First-principles data

formula  space group  case  method  remark  ¹⁷O NQCC [MHz]  atomic spin population (Voronoi partitioning) [electrons]
monoclinic ZrO2  P21/c  Ni on Zr's site, charge +1, spin 1/2, about C1 symmetry, nucleus: O with 1 Ni at 1.87 Å and 3 Zr at 2.19 to 2.32 Å, 3.8 Å from the atom with the most spin  r2SCAN on HSE06 geometries  a lower, rearranged state exists  -7.06  -0.014